First-principles data

TaCo2 (Fd-3m)
functional: PET-OMat-S (machine-learned potential)
bulk modulus: 213 GPa

tetragonal Zr2GeSiO8 (I-4, no. 82)
functional: mBJ
calculated band-gap energy: 5.3 eV

orthorhombic CaAl2HfO6 (Imm2, no. 44)
functional: HSE06@PBE
calculated band-gap energy: 6.1 eV

tantalum(IV) sulfide, freestanding sheet
functional: GGA-PBEsol
workfunction: 6.0 eV